Simulation summary

formula; case; functional; remark; net Ni loading per cycle at T = 400 °C [atoms/nm²]
thermal ALD of Ni on Ni(111) from Ni(Me-amd)2, then H2O; doses: 10 Pa for 2 s then 100 Pa for 10 s, with 5 s purges, Me-amd: N,N'-dimethylacetamidinate; a mean-field microkinetic model on optB88-vdW//rev-vdW-DF2 (worse than guessing on published processes); "this model missed its lab check; the model has no sink for the precursor's carbon, so any that stays limits growth; self-limited growth"; 4.1